DFT results

Within transition-state theory on r2SCAN+rVV10, the reaction Si2H6(g) → Si2H5* + H* (dissociative adsorption) at neighbouring atoms of two dimers in one row (bare Ge and bare Ge) on clean Ge(001) 2×1 (2.56 nm² simulation cell) (remark: this method missed its lab check on barriers) is found to have a log10 of the rate of crossing the barrier in s⁻¹ (from the gas at 1 Torr, per free site, 300 °C) of 1.8, a log10 of the rate of crossing the barrier in s⁻¹ (from the gas at 1 Torr, per free site, 400 °C) of 1.7, a log10 of the rate of crossing the barrier in s⁻¹ (from the gas at 1 Torr, per free site, 500 °C) of 1.7, a log10 of the rate constant of crossing the barrier in s⁻¹ (from the adsorbed state, 300 °C) of 8.2, a log10 of the rate constant of crossing the barrier in s⁻¹ (from the adsorbed state, 400 °C) of 8.6 and a log10 of the rate constant of crossing the barrier in s⁻¹ (from the adsorbed state, 500 °C) of 9.0.
The ligand transfer F* + BCl3 → Cl* + BFCl2, which hands Cl to the added Al atom (originally bonded to 5 F; already with 1 Cl in place of as many F) on α-AlF3(01-12) with one extra AlF3 formula unit (in-plane supercell area: 1.92 nm2) was studied in transition-state theory on RPBE//r2SCAN+rVV10 (remark: r2SCAN+rVV10 missed its lab check on barriers; a higher saddle may lie on the way; the barrier may be largely the molecule's release from another site; the saddle may be that of another motion), where its log10 of the rate of crossing the barrier in s⁻¹ (from the gas at 1 Torr, per free site, 150 °C) equals -15.8, its log10 of the rate of crossing the barrier in s⁻¹ (from the gas at 1 Torr, per free site, 250 °C) equals -12.5 and its log10 of the rate of crossing the barrier in s⁻¹ (from the gas at 1 Torr, per free site, 350 °C) equals -10.2.
Within transition-state theory on r2SCAN+rVV10, the reaction Cr(CO)6 → Cr(CO)5* + CO (neutral ligand's displacement) on low-cristobalite SiO2(101) with 4.9 single silanol groups per square nanometre (1.63 nm² simulation cell) (remark: not checked against measurements) is found to have a log10 of the rate of crossing the barrier in s⁻¹ (from the gas at 1 Torr, per free site, 100 °C) of -13.7, a log10 of the rate of crossing the barrier in s⁻¹ (from the gas at 1 Torr, per free site, 200 °C) of -10.3, a log10 of the rate of crossing the barrier in s⁻¹ (from the gas at 1 Torr, per free site, 300 °C) of -8.1, a log10 of the rate of crossing the barrier in s⁻¹ (from the gas at 1 Torr, per free site, 400 °C) of -6.5, a log10 of the rate constant of crossing the barrier in s⁻¹ (from the adsorbed state, 100 °C) of -8.5 and a log10 of the rate constant of crossing the barrier in s⁻¹ (from the adsorbed state, 200 °C) of -3.7.
The ligand transfer F* + B(CH3)3 → CH3* + BF(CH3)2, which hands CH3 to a top Hf atom (originally bonded to 5 F and 1 O) on amorphous HfO2 film surface carrying 6.7 fluorine atoms per nm² (in-plane supercell area: 1.19 nm2) was studied in transition-state theory on rev-vdW-DF2//r2SCAN+rVV10 (remark: r2SCAN+rVV10 missed its lab check on barriers; a lower path may exist; one patch of a glass that a learned potential made; the products lie above the transition state; the surface is metastable, as it has a lower form), where its log10 of the rate of crossing the barrier in s⁻¹ (from the gas at 1 Torr, per free site, 150 °C) equals -6.7, its log10 of the rate of crossing the barrier in s⁻¹ (from the gas at 1 Torr, per free site, 250 °C) equals -5.4, its log10 of the rate of crossing the barrier in s⁻¹ (from the gas at 1 Torr, per free site, 350 °C) equals -4.6, its log10 of the rate constant of crossing the barrier in s⁻¹ (from the adsorbed state, 150 °C) equals 2.3, its log10 of the rate constant of crossing the barrier in s⁻¹ (from the adsorbed state, 250 °C) equals 4.4 and its log10 of the rate constant of crossing the barrier in s⁻¹ (from the adsorbed state, 350 °C) equals 5.8.
Within transition-state theory on RPBE//r2SCAN+rVV10, the reaction Si-H* + AlMeCl2 → Si-AlCl2* + CH4 (ligand exchange on a hydrogen-ended surface) on Si(100)-(2×1), with one H on each dimer atom (1.18 nm² cell) (remark: not checked against measurements) is found to have a log10 of the rate of crossing the barrier in s⁻¹ (from the gas at 1 Torr, per free site, 100 °C) of -19.4, a log10 of the rate of crossing the barrier in s⁻¹ (from the gas at 1 Torr, per free site, 200 °C) of -15.1, a log10 of the rate of crossing the barrier in s⁻¹ (from the gas at 1 Torr, per free site, 300 °C) of -12.2 and a log10 of the rate of crossing the barrier in s⁻¹ (from the gas at 1 Torr, per free site, 400 °C) of -10.2.
The reaction H2O(g) → OH* + H* (dissociative adsorption; OH goes to the In atom and H to the P atom) at two bonded surface atoms (bare In and bare P) on clean InP(111)A-(2×2) surface (1.80 nm² simulation cell) was studied in transition-state theory on rev-vdW-DF2//r2SCAN+rVV10 (remark: r2SCAN+rVV10 missed its lab check on barriers), where its log10 of the rate of crossing the barrier in s⁻¹ (from the gas at 1 Torr, per free site, 400 °C) equals -1.5, its log10 of the rate of crossing the barrier in s⁻¹ (from the gas at 1 Torr, per free site, 550 °C) equals -0.7, its log10 of the rate of crossing the barrier in s⁻¹ (from the gas at 1 Torr, per free site, 700 °C) equals -0.1, its log10 of the rate constant of crossing the barrier in s⁻¹ (from the adsorbed state, 400 °C) equals 5.3, its log10 of the rate constant of crossing the barrier in s⁻¹ (from the adsorbed state, 550 °C) equals 6.6 and its log10 of the rate constant of crossing the barrier in s⁻¹ (from the adsorbed state, 700 °C) equals 7.5.
Within transition-state theory on rev-vdW-DF2//r2SCAN+rVV10, the ligand transfer F* + Zn(CH3)2 → CH3* + ZnF(CH3), which hands CH3 to a top Al atom (originally bonded to 2 O and 2 F) on amorphous Al2O3 film surface carrying 7.2 fluorine atoms per nm² (in-plane supercell area: 1.11 nm2) (remark: r2SCAN+rVV10 missed its lab check on barriers; one patch of a glass that a learned potential made; the products lie above the transition state; the surface is metastable, as it has a lower form) is found to have a log10 of the rate of crossing the barrier in s⁻¹ (from the gas at 1 Torr, per free site, 150 °C) of -0.8, a log10 of the rate of crossing the barrier in s⁻¹ (from the gas at 1 Torr, per free site, 250 °C) of -0.4, a log10 of the rate of crossing the barrier in s⁻¹ (from the gas at 1 Torr, per free site, 350 °C) of -0.1, a log10 of the rate constant of crossing the barrier in s⁻¹ (from the adsorbed state, 150 °C) of 5.6, a log10 of the rate constant of crossing the barrier in s⁻¹ (from the adsorbed state, 250 °C) of 6.8 and a log10 of the rate constant of crossing the barrier in s⁻¹ (from the adsorbed state, 350 °C) of 7.7.
The etch step (*N)2(*NH)SiF + H2O(g) → (*N)2SiF(OH)···*NH2 (H2O adding across the Si-N back bond (to *NH)) on a-Si3N4 with 4.3 NH2/nm² and 4.3 NH/nm² (the Si of the starting SiFN₃ unit, with bonds of 1.61 Å to F and 1.70, 1.78, 1.82 Å to N, 1.16 nm² cell) was studied in transition-state theory on RPBE//r2SCAN+rVV10 (remark: r2SCAN+rVV10 missed its lab check on barriers; its edge-sharing tetrahedra may be unusually reactive; one patch of a glass that a learned potential made; one site of one small amorphous model; the surface is metastable, as it has a lower form), where its log10 of the rate of crossing the barrier in s⁻¹ (from the gas at 1 Torr, per free site, 25 °C) equals -32.8, its log10 of the rate of crossing the barrier in s⁻¹ (from the gas at 1 Torr, per free site, 250 °C) equals -18.0, its log10 of the rate of crossing the barrier in s⁻¹ (from the gas at 1 Torr, per free site, 600 °C) equals -10.0 and its log10 of the rate constant of crossing the barrier in s⁻¹ (from the adsorbed state, 25 °C) equals -24.6.
The reaction NH2N(CH3)2(g) → NH2* + N(CH3)2* (dissociative adsorption; NH2 goes to the N rest atom and N(CH3)2 to the Al adatom) at an adatom and the nearest rest atom (bare Al and bare N) on clean AlN(000-1)-(2×2) surface with Al adatoms (1.00 nm² simulation cell) was studied in transition-state theory on rev-vdW-DF2//r2SCAN+rVV10 (remark: r2SCAN+rVV10 missed its lab check on barriers), where its log10 of the rate of crossing the barrier in s⁻¹ (from the gas at 1 Torr, per free site, 1350 °C) equals 4.5, its log10 of the rate of crossing the barrier in s⁻¹ (from the gas at 1 Torr, per free site, 1600 °C) equals 4.2, its log10 of the rate constant of crossing the barrier in s⁻¹ (from the adsorbed state, 1100 °C) equals 8.8, its log10 of the rate constant of crossing the barrier in s⁻¹ (from the adsorbed state, 1350 °C) equals 9.5 and its log10 of the rate constant of crossing the barrier in s⁻¹ (from the adsorbed state, 1600 °C) equals 10.0.
The etch step (*N)(*O)2Si(NH2) + H2O(g) → (*N)(*O)2Si(OH) + NH3(g) (H2O replacing NH2) on amorphous Si2N2O with 1.7 × 10¹⁴ NH2/cm², 3.4 × 10¹⁴ OH/cm² and 3.4 × 10¹⁴ NH/cm² (central Si with r(Si–O) = 1.63, 1.64 Å and r(Si–N) = 1.71, 1.72 Å before reaction, scissile bond 1.71 Å, A_cell = 1.18 nm²) was studied in transition-state theory on rev-vdW-DF2//r2SCAN+rVV10 (remark: r2SCAN+rVV10 missed its lab check on barriers; its edge-sharing tetrahedra may be unusually reactive; one patch of a glass that a learned potential made; one site of one small amorphous model; the surface is metastable, as it has a lower form), where its log10 of the rate of crossing the barrier in s⁻¹ (from the gas at 1 Torr, per free site, 250 °C) equals -2.5, its log10 of the rate of crossing the barrier in s⁻¹ (from the gas at 1 Torr, per free site, 600 °C) equals -0.8, its log10 of the rate constant of crossing the barrier in s⁻¹ (from the adsorbed state, 25 °C) equals -6.6, its log10 of the rate constant of crossing the barrier in s⁻¹ (from the adsorbed state, 250 °C) equals 1.8 and its log10 of the rate constant of crossing the barrier in s⁻¹ (from the adsorbed state, 600 °C) equals 6.2.
The etch step NF3(g) → F (on 1 Ti) + F (on 2 Ti) + NF (on 1 O), which frees NOF, with the surface's Ti-O and Ti-O parted (NF3 breaking its N-F bond) on clean anatase TiO2(101) (in-plane supercell area: 1.16 nm2) was studied in transition-state theory on rev-vdW-DF2//r2SCAN+rVV10 (remark: not checked against measurements), where its log10 of the rate of crossing the barrier in s⁻¹ (from the gas at 1 Torr, per free site, 25 °C) equals -3.1, its log10 of the rate of crossing the barrier in s⁻¹ (from the gas at 1 Torr, per free site, 250 °C) equals -1.0, its log10 of the rate of crossing the barrier in s⁻¹ (from the gas at 1 Torr, per free site, 600 °C) equals 0.2, its log10 of the rate constant of crossing the barrier in s⁻¹ (from the adsorbed state, 25 °C) equals 3.9, its log10 of the rate constant of crossing the barrier in s⁻¹ (from the adsorbed state, 250 °C) equals 7.5 and its log10 of the rate constant of crossing the barrier in s⁻¹ (from the adsorbed state, 600 °C) equals 9.5.
The reaction SiH4(g) → SiH3* + H* (dissociative adsorption) at the two atoms of one dimer (bare As and bare As) on clean InAs(001)-β2(2×4) (top dimer, 2.96 nm² surface cell) was studied in transition-state theory on RPBE//r2SCAN+rVV10 (remark: r2SCAN+rVV10 missed its lab check on barriers), where its log10 of the rate of crossing the barrier in s⁻¹ (from the gas at 1 Torr, per free site, 400 °C) equals -9.3, its log10 of the rate of crossing the barrier in s⁻¹ (from the gas at 1 Torr, per free site, 550 °C) equals -6.9 and its log10 of the rate of crossing the barrier in s⁻¹ (from the gas at 1 Torr, per free site, 700 °C) equals -5.2.